First-principles data

Calculations on the (100) surface of Pd2Au6Al (C2/m) (21.1 Å film) with HSE06 (remark: doubtful: it includes the strain energy of another functional's geometry) yield a surface energy σ of 0.97 J m⁻².

With BEEF-vdW, we obtain for Ir8Pd(001) surface (I4/mmm) (film 5.7 angstroms in thickness) (remark: doubtful: it includes the strain energy of another functional's geometry) a surface energy σ of 2.72 J m⁻².

Calculations on the (001) surface of TaVSi (Pnma) (3.9 Å film) with HSE12s (remark: doubtful: it includes the strain energy of another functional's geometry) yield a surface energy σ of 3.18 J m⁻².

Calculations on PdRh2Ti3(110) surface (P4/mmm) (film 8.2 angstroms in thickness) with MACE-MPA-0 (machine-learned potential) yield a surface energy σ of 1.78 J m⁻².

With HSE06, we obtain for the (001) surface of B19 VPt (Pmma) (14.2 Å film) (remark: doubtful: it includes the strain energy of another functional's geometry) a surface energy σ of 2.13 J m⁻².

Calculations on Se4Sn5(010) surface (P21/c) (film 8.5 angstroms in thickness) with LDA (remark: doubtful: it includes the strain energy of another functional's geometry) yield a surface energy σ of 0.54 J m⁻².

With HSE06, we obtain for Au3Rh2Zn4(10-10) surface (P-3m1) (film 14.8 angstroms in thickness) (remark: doubtful: it includes the strain energy of another functional's geometry) a surface energy σ of 1.52 J m⁻².

With r2SCAN+SOC, we obtain for the (0001) surface of NbGe2 (P6422) (9.0 Å film) (remark: doubtful: it includes the strain energy of another functional's geometry) a surface energy σ of 1.89 J m⁻².

With optB88-vdW, we obtain for Ge2PdRuSr(100) surface (I-4m2) (film 4.2 angstroms in thickness) (remark: doubtful: it includes the strain energy of another functional's geometry) a surface energy σ of 1.29 J m⁻².

Calculations on Li4N2Zn(11-20) surface (R-3m) (film 3.6 angstroms in thickness) with PBEsol yield a surface energy σ of 0.74 J m⁻².

Calculations on AlNbNiRu(100) surface (I-4m2) (film 6.0 angstroms in thickness) with PBEsol yield a surface energy σ of 2.48 J m⁻².

With HSE06, we obtain for AgGd2Zn(110) surface (P4/mmm) (film 5.1 angstroms in thickness) (remark: doubtful: it includes the strain energy of another functional's geometry) a surface energy σ of 1.00 J m⁻².

With MACE-MPA-0 (machine-learned potential), we obtain for Al2NiY(100) surface (Cmmm) (film 6.2 angstroms in thickness) a surface energy σ of 1.33 J m⁻².

With r²SCAN, we obtain for CrW2(001) surface (Cmcm) (film 4.3 angstroms in thickness) a surface energy σ of 3.26 J m⁻².

Calculations on Ni3WZn2(101) surface (P4/mmm) (film 5.1 angstroms in thickness) with HSE06 (remark: doubtful: it includes the strain energy of another functional's geometry) yield a surface energy σ of 2.24 J m⁻².

Calculations on FeNiPt2(100) surface (I-4m2) (film 5.6 angstroms in thickness) with PBEsol yield a surface energy σ of 2.42 J m⁻².

With LDA, we obtain for Ag2Se4Tl2U(010) surface (C2/m) (film 4.2 angstroms in thickness) (remark: doubtful: it includes the strain energy of another functional's geometry) a surface energy σ of 0.55 J m⁻².

Calculations on CaLa2O6Zr(11-20) surface (R-3) (film 8.9 angstroms in thickness) with HSE06 yield a surface energy σ of 0.94 J m⁻².

Calculations on AcHO(10-10) surface (R-3m) (film 3.6 angstroms in thickness) with LDA (remark: doubtful: it includes the strain energy of another functional's geometry) yield a surface energy σ of 1.03 J m⁻².

With HSE12s, we obtain for Au2Ca5(001) surface (C2/c) (film 3.8 angstroms in thickness) (remark: doubtful: it includes the strain energy of another functional's geometry) a surface energy σ of 0.57 J m⁻².

Calculations on the (010) surface of LaBi2Sb2 (Cmcm) (13.7 Å film) with LDA (remark: doubtful: it includes the strain energy of another functional's geometry) yield a surface energy σ of 0.38 J m⁻².

Calculations on FePTi(10-10) surface (P-62m) (film 5.1 angstroms in thickness) with PET-OMat-S (machine-learned potential) yield a surface energy σ of 2.35 J m⁻².

Calculations on the (100) surface of CaAl2Se4 (I422) (3.7 Å film) with SCAN (remark: doubtful: it includes the strain energy of another functional's geometry) yield a surface energy σ of 0.23 J m⁻².

With r2SCAN+SOC, we obtain for CdS2Zn(100) surface (Pna21) (film 10.2 angstroms in thickness) (remark: doubtful: it includes the strain energy of another functional's geometry) a surface energy σ of 0.45 J m⁻².